First-principles data

Q: What does r2SCAN give for orthorhombic CrTi5 in Cmmm, orthorhombic?
A: The largest atom-resolved magnetic moment is 3.18 Bohr magnetons, the magnetization is 0.00 T, the absolute spin polarisation at the Fermi level is 0.00 % and the energetic preference for ferromagnetism over the lowest-lying alternative ordering is -48 meV per magnetic atom.

Task: estimate the r2SCAN+U result for rhombohedral MnMg3O4 in R-3m, rhombohedral.
Answer: largest atom-resolved magnetic moment 4.23 Bohr magnetons, magnetization 0.00 T and energetic preference for ferromagnetism over the lowest-lying alternative ordering -52 meV per magnetic atom

Q: What does r2SCAN give for rhombohedral ScBr (scandium monobromide) in R-3m, rhombohedral (remark: the magnetic order is undecided)?
A: The largest atom-resolved magnetic moment is 0.42 Bohr magnetons, the magnetization is 0.18 T, the absolute spin polarisation at the Fermi level is 71 % and the energetic preference for ferromagnetism over the lowest-lying alternative ordering is 0.0 meV per magnetic atom.

Q: What does r2SCAN+U give for orthorhombic V2MgO5 in Pmmn, orthorhombic?
A: The largest atom-resolved magnetic moment is 0.72 Bohr magnetons, the magnetization is 0.00 T and the energetic preference for ferromagnetism over the lowest-lying alternative ordering is -7 meV per magnetic atom.

Task: estimate the r2SCAN result for tetragonal Eu2H5 in I41/amd, tetragonal.
Answer: largest atom-resolved magnetic moment 6.35 Bohr magnetons, magnetization 1.87 T, absolute spin polarisation at the Fermi level 100 % and energetic preference for ferromagnetism over the lowest-lying alternative ordering 17 meV per magnetic atom

Task: estimate the r2SCAN result for monoclinic Cr7Mg16N24Se in Pm, monoclinic (remark: the magnetic order is undecided).
Answer: largest atom-resolved magnetic moment 1.15 Bohr magnetons and magnetization 0.16 T

Q: What does r2SCAN give for orthorhombic Cd5Sr6 in Immm, orthorhombic?
A: The largest atom-resolved magnetic moment is 0.08 Bohr magnetons, the magnetization is 0.01 T and the absolute spin polarisation at the Fermi level is 3 %.

Task: estimate the r2SCAN result for Mo8Cr in I4/mmm.
Answer: largest atom-resolved magnetic moment 1.34 Bohr magnetons, magnetization 0.00 T, absolute spin polarisation at the Fermi level 0.00 % and energetic preference for ferromagnetism over the lowest-lying alternative ordering -40 meV per magnetic atom

Q: What does r2SCAN give for GdNi7O12 in Im-3 (remark: the magnetic order is undecided)?
A: The largest atom-resolved magnetic moment is 6.92 Bohr magnetons, the magnetization is 0.00 T, the absolute spin polarisation at the Fermi level is 91 % and the energetic preference for ferromagnetism over the lowest-lying alternative ordering is 0.0 meV per magnetic atom.

Task: estimate the r2SCAN+U result for monoclinic TaMnCa2O6 in P21/m, monoclinic.
Answer: largest atom-resolved magnetic moment 3.39 Bohr magnetons, magnetization 0.00 T and energetic preference for ferromagnetism over the lowest-lying alternative ordering -3 meV per magnetic atom

Task: estimate the OFR2 result for orthorhombic Rh2Ni3 in Immm, orthorhombic.
Answer: largest atom-resolved magnetic moment 0.82 Bohr magnetons, magnetization 0.74 T, absolute spin polarisation at the Fermi level 39 % and energetic preference for ferromagnetism over the lowest-lying alternative ordering 10 meV per magnetic atom

Task: estimate the r2SCAN+U result for Sr7Cu16GaO24 in P1 (remark: the magnetic order is undecided).
Answer: largest atom-resolved magnetic moment 0.60 Bohr magnetons and magnetization 0.02 T

Task: estimate the r2SCAN result for tetragonal Ti3Te2 in I4/mmm, tetragonal.
Answer: largest atom-resolved magnetic moment 0.97 Bohr magnetons, magnetization 0.00 T, absolute spin polarisation at the Fermi level 0.00 % and energetic preference for ferromagnetism over the lowest-lying alternative ordering -53 meV per magnetic atom

Task: estimate the r2SCAN result for rhombohedral MoF3 (molybdenum trifluoride) in R-3c, rhombohedral.
Answer: largest atom-resolved magnetic moment 1.68 Bohr magnetons, magnetization 0.00 T and energetic preference for ferromagnetism over the lowest-lying alternative ordering -40 meV per magnetic atom
Measurements on MoF3 (R-3c) find an ordered moment of 3 μB (rhombohedral VF3 type, for Mo, approximate, neutron diffraction).

Q: What does r2SCAN give for trigonal Ir2NaO6 in P-31m, trigonal?
A: The largest atom-resolved magnetic moment is 0.19 Bohr magnetons, the magnetization is 0.00 T, the absolute spin polarisation at the Fermi level is 0.00 % and the energetic preference for ferromagnetism over the lowest-lying alternative ordering is -6 meV per magnetic atom.

Task: estimate the r2SCAN+U result for tetragonal MnCeNa2O4 in I-4m2, tetragonal.
Answer: largest atom-resolved magnetic moment 4.18 Bohr magnetons, magnetization 0.00 T and energetic preference for ferromagnetism over the lowest-lying alternative ordering -27 meV per magnetic atom

Q: What does r2SCAN give for cubic Mg2Sc6O in Fm-3m, cubic (remark: the magnetic order is undecided)?
A: The largest atom-resolved magnetic moment is 0.09 Bohr magnetons, the magnetization is 0.07 T, the absolute spin polarisation at the Fermi level is 22 % and the energetic preference for ferromagnetism over the lowest-lying alternative ordering is 1 meV per magnetic atom.

Task: estimate the r2SCAN result for monoclinic Zn7Cd8ReSi16P32 in C2, monoclinic.
Answer: largest atom-resolved magnetic moment 0.30 Bohr magnetons, magnetization 0.00 T and energetic preference for ferromagnetism over the lowest-lying alternative ordering -4 meV per magnetic atom

Q: What does r2SCAN+U give for ilmenite-type manganese metastannate in R-3, rhombohedral?
A: The largest atom-resolved magnetic moment is 4.21 Bohr magnetons, the magnetization is 0.00 T and the energetic preference for ferromagnetism over the lowest-lying alternative ordering is -13 meV per magnetic atom.

Q: What does r2SCAN+U give for Na2MnCr2O6 in Cmcm (remark: the magnetic order is undecided)?
A: The largest atom-resolved magnetic moment is 2.68 Bohr magnetons, the magnetization is 0.00 T and the energetic preference for ferromagnetism over the lowest-lying alternative ordering is -16 meV per magnetic atom.

Task: estimate the r2SCAN result for trigonal Cu7Ni5 in P-3m1, trigonal (remark: the magnetic order is undecided).
Answer: largest atom-resolved magnetic moment 0.84 Bohr magnetons, magnetization 0.31 T, absolute spin polarisation at the Fermi level 56 % and energetic preference for ferromagnetism over the lowest-lying alternative ordering 0.0 meV per magnetic atom

Task: estimate the r2SCAN+rVV10 result for tetragonal AgYbS2 in I41/amd, tetragonal.
Answer: largest atom-resolved magnetic moment 0.59 Bohr magnetons, magnetization 0.09 T, absolute spin polarisation at the Fermi level 86 % and energetic preference for ferromagnetism over the lowest-lying alternative ordering 4 meV per magnetic atom

Task: estimate the r2SCAN result for cubic RuTcV2 in Fm-3m, cubic.
Answer: largest atom-resolved magnetic moment 0.48 Bohr magnetons, magnetization 0.14 T, absolute spin polarisation at the Fermi level 61 % and energetic preference for ferromagnetism over the lowest-lying alternative ordering 7 meV per magnetic atom

Q: What does r2SCAN give for tetragonal YBa2O4 in I4/mmm, tetragonal?
A: The largest atom-resolved magnetic moment is 0.34 Bohr magnetons, the magnetization is 0.09 T, the absolute spin polarisation at the Fermi level is 30 % and the energetic preference for ferromagnetism over the lowest-lying alternative ordering is 6 meV per magnetic atom.

Q: What does r2SCAN+U give for Sc4V2O9 in P-3c1?
A: The largest atom-resolved magnetic moment is 1.52 Bohr magnetons, the magnetization is 0.00 T and the energetic preference for ferromagnetism over the lowest-lying alternative ordering is -7 meV per magnetic atom.

Task: estimate the r2SCAN result for hexagonal Fe3Ta2Ge in P63/mmc, hexagonal.
Answer: largest atom-resolved magnetic moment 2.27 Bohr magnetons, magnetization 0.00 T, absolute spin polarisation at the Fermi level 0.00 % and energetic preference for ferromagnetism over the lowest-lying alternative ordering -17 meV per magnetic atom

Task: estimate the r2SCAN result for 6H-Ir2CoBa3O9.
Answer: largest atom-resolved magnetic moment 2.78 Bohr magnetons, magnetization 0.40 T, absolute spin polarisation at the Fermi level 100 % and energetic preference for ferromagnetism over the lowest-lying alternative ordering 20 meV per magnetic atom

Q: What does HSE06 give for orthorhombic BaMnO4 (barium manganate) in Pnma, orthorhombic (remark: the magnetic order is undecided)?
A: The largest atom-resolved magnetic moment is 0.79 Bohr magnetons, the magnetization is 0.13 T and the energetic preference for ferromagnetism over the lowest-lying alternative ordering is 0.0 meV per magnetic atom.

Task: estimate the r2SCAN result for hexagonal Mn2Si in P63/mmc, hexagonal.
Answer: largest atom-resolved magnetic moment 3.23 Bohr magnetons, magnetization 1.86 T, absolute spin polarisation at the Fermi level 33 % and energetic preference for ferromagnetism over the lowest-lying alternative ordering 36 meV per magnetic atom

Q: What does r2SCAN give for Li2Ti2Sb2O in I4/mmm?
A: The largest atom-resolved magnetic moment is 0.52 Bohr magnetons, the magnetization is 0.00 T, the absolute spin polarisation at the Fermi level is 0.00 % and the energetic preference for ferromagnetism over the lowest-lying alternative ordering is -30 meV per magnetic atom.

Task: estimate the r2SCAN+rVV10 result for triclinic Os2KO6 in P-1, triclinic.
Answer: largest atom-resolved magnetic moment 0.41 Bohr magnetons, magnetization 0.00 T, absolute spin polarisation at the Fermi level 0.00 % and energetic preference for ferromagnetism over the lowest-lying alternative ordering -7 meV per magnetic atom

Task: estimate the r2SCAN result for hexagonal Ni5Lu in P6/mmm, hexagonal.
Answer: largest atom-resolved magnetic moment 0.52 Bohr magnetons, magnetization 0.30 T, absolute spin polarisation at the Fermi level 52 % and energetic preference for ferromagnetism over the lowest-lying alternative ordering 26 meV per magnetic atom